{"formula": "BeCr2O4", "sg": "Pnma", "xc": "r2SCAN+U", "volume [Å3/atom]": 9.1}
{"formula": "Hg2ZnO3", "sg": "Cmc21, no. 36", "xc": "DFT-r2SCAN", "volume [Å3/atom]": 15.4}